Q: What does HSE06 give for a Bi_{La} center in bixbyite lanthanum sesquioxide (8a site, 6-fold coordinated by O, average neighbour distance 2.45 Å, with elemental reservoirs) (remark: a hybrid suits this metal reservoir poorly; not checked against measurements)?
A: The formation energy (E_F = E_g/2) is 6.30 eV, the favored charge state for the Fermi level at the gap center is 0.00 e, the ΔE_f(q = +2) with the Fermi energy at the VBM is 3.07 eV, the ΔE_f(q = 0) with the Fermi energy at the VBM is 6.30 eV and the ΔE_f(q = -2) with the Fermi energy at the VBM is 14.03 eV.

Q: What does r2SCAN+rVV10 give for an inhibitor layer of pyridine (bound by pyridine → pyridine*) on wz-CoO(0001) with 5.7 bridging OH nm⁻², as a model of the native oxide on cobalt (surface cell area 1.40 nm², 0.7 molecules nm⁻²) (remark: this layer may not form)?
A: The projected vdW area of the molecules per unit surface area, overlaps counted once is 0.15, the largest gap diameter is 9.4 Å and the mean z_top of the molecules above the surface is 4.4 Å.